Simulation summary

crystal; space group; system; functional; result
TaMoCrC; P4/nmm; -; r²SCAN; "theoretical density 10.86 g cm⁻³; energy above the convex hull of competing phases 14 meV per atom; cohesive energy 6.51 eV per atom; density of states at the Fermi energy 0.23 per eV per atom"
Sn2C; P2_1; -; r²SCAN; "theoretical density 4.73 g cm⁻³; energy above the convex hull of competing phases 96 meV per atom; cohesive energy 4.62 eV per atom; density of states at the Fermi energy 0.04 per eV per atom"
Ta27Os16C26; P-3; no spin; r²SCAN; incompressibility 346 GPa
W2Mo2Mn; P4/nmm; -; r²SCAN; E_f 0.01 eV per atom